Simulation summary

Compound	Symmetry	Case	Method	Remark	Result
tetragonal Mo8W	I4/mmm	(321) slab	r²SCAN	-	work function 3.94 eV
monoclinic As16CaMg7Zn16	C2/m	-	B3LYP	-	net magnetic moment 0.00 μB/atom
CdIn2SiN4	I-42m	start: r²SCAN	GW (G₀W₀@r2SCAN)	-	calculated band gap 1.57 eV
YSbOS2	P4/nmm	-	HSE06	-	calculated least direct gap 0.20 eV; calculated band gap with spin-orbit coupling 0.09 eV
columbite-type MgV2O6	Pbcn	interstitial C	r²SCAN	with the framework broken	binding energy of one added C atom -0.48 eV
Cu2CdSnTeSe3	Cm	(10-1) surface	r2SCAN+rVV10	-	surface energy 0.52 J/m2
monoclinic ZrO2	P21/c	Cu on Zr's site	r2SCAN, against HSE06's band edges	-	defect's donor level, below the conduction-band bottom 4.25 eV; defect's acceptor level, above the valence-band top 0.96 eV; defect's deepest level, from the nearer band edge 1.89 eV
RuB4	Pmmn	-	r²SCAN	-	formation energy -0.09 eV/atom
YIn7Ga24O48	Cm	-	B3LYP	-	calculated band gap 3.62 eV
triclinic MnPd72Si23	P1	-	r²SCAN	-	volume 14.5 Å³/atom
monoclinic Ga2Se5	C2/m	-	G0W0 with spin-orbit coupling	-	calculated band gap 1.80 eV
orthorhombic Cu3Ga2Pd3	Pmmm	(112) slab	RPA, on RPBE's structures	-	adsorption energy of H in the RPA -0.41 eV
monoclinic FO4Sb3	P2_1/c	-	HSE06	-	calculated band gap 2.69 eV
cubic Rh8Sm3Sn4	Fm-3m	-	HSE06	4f levels left out	calculated band gap 0.00 eV
Fe5Co	Cmmm	(100) surface	r²SCAN	-	surface energy 2.60 J/m2
BaSiO3	P212121	(001) surface	r²SCAN	-	surface energy 0.48 J/m2
AgCuZnSnTe4	I-4	(121) surface	r2SCAN+rVV10	-	surface energy 0.50 J/m2
tetragonal AsSeZr	P4/nmm	neutral Se vacancy defect (Vac_Se)	r2SCAN+rVV10	-	change of the net moment by a vacancy 0.00 μB
tetragonal Ba4CaO15Ti5	P4/mmm	-	r²SCAN	-	net magnetic moment 0.00 μB/atom
monoclinic Ni3PtSi4	P2_1/m	(012) slab	RPBE	-	adsorption energy of H by RPBE -0.55 eV; adsorption energy of S by RPBE -0.954 eV; adsorption energy of H less that of S by RPBE 0.40 eV
triclinic Be8Mg7P32RuSi16	P1	-	r²SCAN	-	formation energy -0.41 eV/atom
orthorhombic Ba2CuS3	Pnma	(111) slab	r²SCAN	-	surface energy 0.54 J/m2
tetragonal ordered Mg0.5Hg0.5Se	I-42d	-	r2SCAN+rVV10	-	volume 27.4 Å³/atom
triclinic C32CuF16N8	P-1	-	r²SCAN	the magnetic order is undecided	largest atomic moment 0.64 μB; magnetisation 0.02 T; lead of parallel spins over the best other order 0.0 meV per magnetic atom